First-principles data

crystal  symmetry  case  functional  result
LaY3O6  #8  -  DFT-PBEsol  bulk modulus K 139 GPa
PtPd2Au  C2/m  (11-20) surface, 8.3 Å film  MGGAC  electronic density of states near the Fermi level (within about 0.2 eV) 1.346 states/eV per atom